Simulation summary

## InGaZnO4 (amorphous, quench rate = 270 K/ps), O atom (bonded to 2 Ga and 1 Zn at 1.84 to 1.96 Å), no defects, quench #2
DFT-r2SCAN results
remark: such values missed their lab check; a learned potential made the glass
¹⁷O NMR quadrupolar coupling parameter C_Q: 4.74 MHz
η (EFG): 0.34

## interstitial O at the (9 -5 -4 -3)/(-3 8 -5 -7) asymmetric grain boundary (77°) of hcp Ru, rank 60 among 116 sites, lowest MLIP energy first, solute density 1.09 nm⁻²
DFT-r2SCAN results
shortest O–Ru interatomic distance: 1.96 Å
O solute Bader net charge: -0.98 e
Voronoi volume of the oxygen solute atom: 10.5 Å3

## amorphous SiO2 with 4.1 OH per nm², reaction C8H11O3Si* + H* → C8H12O3Si at a full inhibitor layer of trimethoxy(phenyl)silane (bound by SiPh(OMe)3 + H* → SiC8H11O2* + CH4O; 2.1 per nm²), 1.45 nm² cell
optB88-vdW//r²SCAN+rVV10 results
remark: r2SCAN+rVV10 missed its lab check on layers' densities and losses; one patch of a glass that a learned potential made; the reference surface relaxed to a lower form; the slab has a lower form
activation energy Ea: 1.64 eV
reaction energy ΔE, products in the adsorbed state: 1.62 eV
ΔE_rxn to the separated products: 3.08 eV
desorption energy of the gaseous by-product: 1.46 eV

## pristine monoclinic HfO2(-111), C atom (bonded to 3 H and C) of intact adsorbed EtSH, at a coverage of 0.76/nm²
HSE06 ΔSCF on r²SCAN+rVV10 geometries results
remark: not checked against measurements; at best metastable, as a reacted form is lower
C 1s core-electron binding energy shift (ΔCEBE) from C bonded to 3 H and C in an isolated EtSH molecule: -0.67 eV